Simulation summary

Calculations on NbCo₃Si₄ (R3) with TM (remark: doubtful: it includes the strain energy of another functional's geometry) yield a formation energy of -0.48 eV/atom.